Simulation summary

Q: What does PBEsol+DMFT give for the Cu$_{6}$Pt$_{2}$Mn (1 0 0) surface (C2/m) (10.5 Å thick layer) (remark: not the ground state)?
A: The highest long-lived on-site d-electron moment in the paramagnetic (PM) phase is 3.715 μB and the largest unscreened (instantaneous) d-shell local moment is 3.836 μB.